Calculated properties

rev-vdW-DF2 run on CHCHCHCHCH_ads on iridium (111) finished: minimum adsorbate–surface C–Ir distance = 2.06 angstrom, maximum C-C bond length within the adsorbate = 1.49 angstrom
rev-vdW-DF2 run on CH3CHCHC(CH3)O adsorbed on the Al/Ir-terminated IrAl(110) surface finished: minimum adsorbate–surface C–Ir distance = 2.19 angstrom, minimum adsorbate–surface O–Al distance = 1.82 angstrom, maximum C-C bond length within the adsorbate = 1.52 angstrom, intra-adsorbate C–O bond length = 1.36 angstrom
rev-vdW-DF2 run on cyclo[CCCHCHCHCHCHCH] adsorbed on Si-terminated IrSi(011) (axes b < a < c) finished: minimum adsorbate–surface C–Ir distance = 2.02 angstrom, minimum adsorbate–surface C–Si distance = 1.94 angstrom, maximum C-C bond length within the adsorbate = 1.56 angstrom